Calculated properties

formula & symmetry & method & result \\
\hline
sodium yttrium oxide (NaYO$_2$) & P6$_3$/mmc, hexagonal & DFT (r2SCAN) & crystallographic density D$_x$ 4.263 g/cc; mean distance to the closest neighbouring atom 2.351 angstrom; lattice parameter along the a axis 3.391 angstrom; cell length c 11.26 angstrom; mean bond length between the Na site and its 6 nearest neighbours 2.553 angstrom \\
Fe5As & Cmmm & rMS-RPBEl & net magnetic moment μ 1.90 μB/atom \\